DFT results

At the golden rule on k·p from HSE with spin-orbit coupling, exact exchange interpolated by composition level, GaSb strained by +0.1% shows a radiative B coefficient of 1.78 10⁻¹⁰ cm³/s.